Within r²SCAN+U, NiTeO4 [Imma] (at 600 K) is found to have a median group velocity v_g of the heat carriers in the direction of maximum thermal conductivity of 3.7 km s⁻¹ and a median phonon lifetime (heat-carrying modes, κ_max direction) of 6.8 ps.
Within r²SCAN, Yb(SeO3)Cl [Pnma] (at 300 K) is found to have a median velocity of phonons carrying heat along the worst-conducting direction of 1.6 km s⁻¹ and a median phonon lifetime (heat-carrying modes, minimum-κ direction) of 6.4 ps.
LaZnSbO [#129] (600 K) was studied in r²SCAN, where its median group velocity v_g of the heat carriers in the direction of maximum thermal conductivity equals 1.8 km s⁻¹ and its median phonon lifetime (heat-carrying modes, κ_max direction) equals 3.0 ps.
Within r²SCAN, CaGeSeO6 [#163] (300 K) is found to have a median velocity of phonons carrying heat along the worst-conducting direction of 2.3 km s⁻¹ and a median phonon lifetime (heat-carrying modes, minimum-κ direction) of 13 ps.
PtTe [#166] (300 K) was studied in r²SCAN+rVV10, where its median group velocity v_g of the heat carriers in the direction of maximum thermal conductivity equals 1.3 km s⁻¹ and its median phonon lifetime (heat-carrying modes, κ_max direction) equals 43 ps.
Pd2GeO6 [#12] (300 K) was studied in r²SCAN+rVV10, where its median velocity of phonons carrying heat along the worst-conducting direction equals 1.5 km s⁻¹ and its median phonon lifetime (heat-carrying modes, minimum-κ direction) equals 44 ps.
Within r²SCAN, SrBiO2Cl [#63] (600 K) is found to have a median group velocity v_g of the heat carriers in the direction of maximum thermal conductivity of 2.1 km s⁻¹ and a median phonon lifetime (heat-carrying modes, κ_max direction) of 2.2 ps.
TiSe3 [#11] (300 K) was studied in r²SCAN+rVV10, where its median velocity of phonons carrying heat along the worst-conducting direction equals 1.6 km s⁻¹ and its median phonon lifetime (heat-carrying modes, minimum-κ direction) equals 39 ps.
Within r²SCAN, La2O2(CN2) [#164] (300 K) is found to have a median group velocity v_g of the heat carriers in the direction of maximum thermal conductivity of 2.3 km s⁻¹ and a median phonon lifetime (heat-carrying modes, κ_max direction) of 9.4 ps.
Within r²SCAN, CaGd2O4 [#62] (300 K) is found to have a median velocity of phonons carrying heat along the worst-conducting direction of 1.9 km s⁻¹ and a median phonon lifetime (heat-carrying modes, minimum-κ direction) of 9.5 ps.
Within r²SCAN, BaTaSbO6 [#163] (300 K) is found to have a median velocity of phonons carrying heat along the worst-conducting direction of 1.6 km s⁻¹ and a median phonon lifetime (heat-carrying modes, minimum-κ direction) of 13 ps.
Within r²SCAN+rVV10, alpha-As2Te3 [C2/m] (at 300 K) is found to have a median group velocity v_g of the heat carriers in the direction of maximum thermal conductivity of 1.2 km s⁻¹ and a median phonon lifetime (heat-carrying modes, κ_max direction) of 5.3 ps.